Simulation summary

Ge(100)-(2×1), with one H on each dimer atom, reaction B2H6 → B2H5* + H* (with further changes of bonds), 1.28 nm² cell
functional: r²SCAN+rVV10
B–Ge separation at the saddle point for the bond that forms: 2.18 angstrom
H–Ge separation at the saddle point for the bond that forms: 1.68 angstrom
d_TS(B–H) of the bond cleaved in the reaction: 1.52 angstrom
lower bound for the imaginary normal-mode frequency of the first-order saddle point: 293 cm⁻¹